Calculated properties

Nb3CaBa4O12 in Im-3m, no. 229, Zr_Nb, on 1 of 6 sublattice sites by r2SCAN-L (remark: doubtful: it includes the strain energy of another functional's geometry) -> ΔE_sub -2.21 eV
GaIn5P5Sb in Pmm2, no. 25, V_In[0] (site 2 of 5), 24-atom supercell by LDA -> calculated E_LUMO − E_HOMO 0.000 eV